According to N12, TiNi2Pt [P4/mmm] (+3% biaxial strain in the (001) plane) has an average Fermi velocity of 1.518 10⁵ m/s, an energy relative to the unstrained structure of 19.46 meV per atom and an average in-plane stress (σxx + σyy)/2 (tensile > 0) of 8.066 GPa.
According to MS1, trigonal Nb₂C [P3̄m1] (remark: doubtful) has an average Fermi velocity of 3.087 10⁵ m/s.
According to DFT (LDA), cubic SbBi₃ [Im3̄m] (remark: doubtful) has an average Fermi velocity of 10.32 10⁵ m/s.
According to DFT-HSE06, tetragonal CaNi₂Al [P4/mmm] (remark: doubtful) has an average Fermi velocity of 4.606 10⁵ m/s.
At the vdW-DF3-opt1 level, Al3Ga [Pm-3m] shows an average Fermi velocity of 12.85 10⁵ m/s.
According to DFT (LDA), L12 TiPt₃ has an average Fermi velocity of 2.337 10⁵ m/s.
According to DFT (LDA), AsAlNSb [P3m1] (on the lattice of InAlNSb) (remark: doubtful) has an average Fermi velocity of 7.255 10⁵ m/s.
At the WC level, tetragonal TiMoRu₂ [P4/mmm] shows an average Fermi velocity of 4.336 10⁵ m/s.